Computed values

At the r2SCAN level, TaIrRhIn [I4̄m2, tetragonal] shows a resistivity times mean free path, ρλ (along c) of 21.67 10⁻¹⁶ Ω m². At the r2SCAN level, AuAg₅ [P6̄2m, hexagonal] shows a resistivity times mean free path, ρλ (along c) of 10.03 10⁻¹⁶ Ω m². At the r2SCAN level, PtAl₄Sn [P4/mmm, tetragonal] shows a resistivity times mean free path, ρλ (along c) of 17.62 10⁻¹⁶ Ω m². At the PBEsol level, Y₂S [P4/nmm, tetragonal] shows a resistivity times mean free path, ρλ (along c) of 25.66 10⁻¹⁶ Ω m². According to r2SCAN, RuNi₃Ge₂ [P4mm, tetragonal] has a resistivity times mean free path, ρλ (along c) of 18.32 10⁻¹⁶ Ω m². At the r2SCAN level, Ti₄RuCu [P4/mmm, tetragonal] shows a resistivity times mean free path, ρλ (along c) of 31.14 10⁻¹⁶ Ω m². According to PBEsol, HfVSi [P4/nmm, tetragonal] has a resistivity times mean free path, ρλ (along c) of 29.58 10⁻¹⁶ Ω m². At the r2SCAN level, MgAg2Zn3 [P6/mmm] shows a resistivity times mean free path, ρλ (along c) of 10.30 10⁻¹⁶ Ω m². At the r2SCAN level, HfCuGe [P-6m2] (on the lattice of HfCuSn) shows a resistivity times mean free path, ρλ (along c) of 27.01 10⁻¹⁶ Ω m². At the PBEsol level, TiCuAl4 [P4/mmm] shows a resistivity times mean free path, ρλ (along c) of 15.17 10⁻¹⁶ Ω m². At the PBEsol level, Pd5Ag [P4/mmm] shows a resistivity times mean free path, ρλ (along c) of 12.21 10⁻¹⁶ Ω m². At the r2SCAN level, MgZr₂C [R3̄m, rhombohedral] (constrained to the MgTi₂C lattice) shows a resistivity times mean free path, ρλ (along c) of 32.88 10⁻¹⁶ Ω m².